{"formula": "Ni3OF5", "sg": "Pmn21", "xc": "r²SCAN+U", "mean Bader basin volume (Ni) [Å³]": 8.6, "mean Bader basin volume (O) [Å³]": 12.5, "mean Bader basin volume (F) [Å³]": 12.2}
{"formula": "Tl(SO4)(OH)", "sg": "P1", "xc": "r²SCAN", "mean electron mass [m_e]": 0.53}
{"formula": "Ti₄ZnSnN₂", "sg": "P6̄m2", "xc": "r²SCAN", "states at the Fermi level [per eV per atom]": 0.54}
{"formula": "LaTaRu", "sg": "P4/nmm", "xc": "r²SCAN", "mean Bader basin volume (La) [Å³]": 25.1, "mean Bader basin volume (Ta) [Å³]": 17.0, "mean Bader basin volume (Ru) [Å³]": 27.3}
{"formula": "Co₃Ni₄", "sg": "I4/mmm", "xc": "r²SCAN", "reflectance (450 nm) [%]": 67, "reflectance (550 nm) [%]": 64, "reflectance (633 nm) [%]": 65, "reflectance (650 nm) [%]": 66}
{"formula": "Cs₆K₃GaSb₄", "sg": "P6₃/mmc", "xc": "r²SCAN+rVV10", "electrons per atom (filled shells, Ga 4p)": 2.1, "electrons per atom (filled shells, Sb 5s)": 1.7, "band centre from the valence band top (filled shells, Sb 5s) [eV]": -7.74, "electrons per atom (filled shells, Sb 5p)": 4.5, "band centre from the valence band top (filled shells, Sb 5p) [eV]": -0.70}
{"formula": "MnTaS₄", "sg": "Pmn2₁", "xc": "r²SCAN+rVV10", "plasma frequency [eV]": 2.18, "rms Fermi velocity [×10⁵ m/s]": 3.44, "resistivity times mean free path [×10⁻¹⁶ Ω m²]": 39.3, "lowest plasma frequency [eV]": 0.40, "highest plasma frequency [eV]": 3.52, "resistivity times mean free path along best axis [×10⁻¹⁶ Ω m²]": 15.7}
{"formula": "K₂SnSb₂Se₆", "sg": "P3̄", "xc": "r²SCAN+rVV10 shifted to the HSE06 gap", "refractive index at long wavelengths": 2.73, "electronic permittivity": 7.47, "refractive index at 589 nm": 3.15, "birefringence at long wavelengths": 0.394, "birefringence at 589 nm": 0.763, "onset of direct absorption at 1 per μm [eV]": 1.68}
{"formula": "Ti₂MnIr₂AgAl₂", "sg": "P4̄m2", "xc": "r²SCAN", "computed band gap with spin-orbit coupling [eV]": 0.00}
{"formula": "MnFeCo14", "sg": "Cmmm", "xc": "r²SCAN", "resistivity times mean free path along worst axis [×10⁻¹⁶ Ω m²]": 8.92, "spin polarisation of current [%]": 55}
{"formula": "PrH2", "sg": "Fm-3m", "xc": "r²SCAN", "bulk modulus [GPa]": 72}
{"formula": "VSeCl", "sg": "C2/m", "xc": "r²SCAN+rVV10", "field gradient Vzz (V) [×10²¹ V/m²]": 3.27, "field gradient's asymmetry (V)": 0.23, "quadrupole coupling size (V) [MHz]": 4.11, "highest NQR line (V) [MHz]": 0.877, "field gradient Vzz (Se) [×10²¹ V/m²]": -5.74, "field gradient's asymmetry (Se)": 0.32}
{"formula": "Pr₂AlGe₆", "sg": "C2/m", "xc": "r²SCAN", "bulk modulus [GPa]": 78}
{"formula": "MnCu₅Au₂", "sg": "I4/mmm", "xc": "r²SCAN", "sizes of spin moments (with spin-orbit coupling, Mn) [μB]": 3.91}
{"formula": "La₂Rh₄ZnP₃", "sg": "P4̄m2", "xc": "r²SCAN", "interband ε2 (0.5 eV)": 48, "interband ε2 (0.75 eV)": 27, "interband ε2 (1 eV)": 28, "interband ε2 (1.25 eV)": 27, "interband ε2 (1.5 eV)": 19, "interband ε2 (2 eV)": 17}
{"formula": "Ca5Sn2", "sg": "Cccm", "xc": "r²SCAN", "electrons outside the atoms per formula unit": 0.86}
{"formula": "Ti₂VCo", "sg": "Fm3̄m", "xc": "r²SCAN", "states at the Fermi level [per eV per atom]": 0.79}
{"formula": "Zr₅C₄N", "sg": "R3̄m", "xc": "r²SCAN", "reflectance (450 nm) [%]": 38, "reflectance (550 nm) [%]": 41, "reflectance (633 nm) [%]": 42, "reflectance (650 nm) [%]": 42}
{"formula": "Ca₂LaNi₈Pt", "sg": "R3̄m", "xc": "r²SCAN", "sizes of spin moments (with spin-orbit coupling, Ni) [μB]": 0.39, "net spin moment (with spin-orbit coupling) [μB per formula unit]": 2.45}
{"formula": "Li₂FeW₂O₈", "sg": "P1̄", "xc": "r²SCAN+U", "mean Bader basin volume (Li) [Å³]": 3.0, "mean Bader basin volume (Fe) [Å³]": 9.4, "mean Bader basin volume (W) [Å³]": 8.9, "mean Bader basin volume (O) [Å³]": 13.1}
{"formula": "PdPt₂Zn₄", "sg": "I4/mmm", "xc": "r²SCAN", "absorption of a small sphere in water (400 to 700 nm) [μm²/μm³]": 24, "absorption of a small sphere in water (700 to 1350 nm) [μm²/μm³]": 4.1}
{"formula": "AgAu₈Ge₂", "sg": "C2/m", "xc": "r²SCAN", "absorption of a small sphere in water (400 to 700 nm) [μm²/μm³]": 20, "absorption of a small sphere in water (700 to 1350 nm) [μm²/μm³]": 2.9}
{"formula": "BaCaZn2Si2", "sg": "P-3m1", "xc": "r²SCAN", "interband ε2 (3 eV)": 9.8, "interband ε2 (5 eV)": 6.9}
{"formula": "BaAs₂O₆", "sg": "P3̄1m", "xc": "HSE06", "computed band gap [eV]": 5.46}
{"formula": "Sc₂CuSb", "sg": "Amm2", "xc": "r²SCAN", "computed band gap [eV]": 0.00}
{"formula": "Sc₄Zr₃O₁₂", "sg": "P1", "xc": "r²SCAN", "gap slope with pressure [meV/GPa]": 10.2, "computed gap slope with log volume [eV]": -1.97, "computed least direct gap slope with log volume [eV]": -2.51, "hydrostatic bulk modulus [GPa]": 194}
{"formula": "La7Pt2In2", "sg": "Imm2", "xc": "r²SCAN", "energy of formation [eV/atom]": -0.69}
{"formula": "BaAsSe₃", "sg": "Pna2₁", "xc": "HSE06", "computed band gap [eV]": 0.00}
{"formula": "Ba3O2(AsO4)", "sg": "Cmc21", "xc": "r²SCAN", "nearest neighbours (As–O) [Å]": 1.70, "nearest neighbours (Ba–O) [Å]": 2.52}
{"formula": "CsZn₄Sb₃O₁₂", "sg": "R3", "xc": "r²SCAN", "energy above hull [meV/atom]": 1, "cohesive energy [eV/atom]": 4.07, "density [g/cm³]": 6.16, "formation energy with spin-orbit coupling [eV/atom]": -1.648}
{"formula": "CrSi2-type HfSn₂", "xc": "r²SCAN", "energy of formation [eV/atom]": -0.26}
{"formula": "BaNi₂Sn", "sg": "R3̄m", "xc": "r²SCAN", "computed band gap [eV]": 0.00}